Computed values

Formula & Space group & Case & Functional & Work function [eV] \\
\hline
Rh$_{3}$Sn$_{2}$B & P6/mmm, #191 & (10$\bar{1}$0) slab & DFT-PBEsol & 4.09 \\
YPtAu$_{2}$ & Pmmn, #59 & (100) slab & DFT-r2SCAN & 4.18 \\
Ti$_{3}$Mo$_{2}$Ru$_{2}$ & R$\bar{3}$m, #166 & (01$\bar{1}$2) slab & DFT-r2SCAN & 3.41 \\
Ag2GaO4 & I41/amd & (103) surface & DFT-r2SCAN & 5.81 \\
Ca$_{3}$Lu$_{2}$Ge$_{5}$ & Pbcm, #57 & (110) slab & DFT-r2SCAN & 3.20 \\
Co$_{9}$Ga$_{8}$Sb$_{2}$ & P4/mmm, #123 & (001) slab & DFT-r2SCAN & 4.38 \\
BaMg2Pd & Cmcm & (112) surface & DFT-r2SCAN & 2.83 \\
Mn$_{3}$FeCo$_{4}$ & P4/mmm, #123 & (104) slab & DFT-r2SCAN & 4.43 \\